Simulation summary

At the r2SCAN level, Al2Cu4ZrHf in #187 shows a principal component of the electric field gradient at the hafnium site of -7.79 ×10²¹ V/m², a η_Q(Hf) of 0.00, a Hf quadrupolar coupling magnitude of 635 MHz, a highest nuclear quadrupole resonance frequency of hafnium of 136 MHz, a principal component of the electric field gradient at the zirconium site of -2.83 ×10²¹ V/m² and a η_Q(Zr) of 0.00.